Calculated properties

We ran DFT (PBEsol) on Mo (bcc) sigma-5 (210)[001] symmetric tilt boundary containing Zr (area per solute atom of 0.89 nm²) (remark: the same calculation in r2SCAN missed its lab check) and found that its solute segregation energy to the lowest-energy site from a substitutional site in bulk Mo (negative if bound) is -0.66 eV.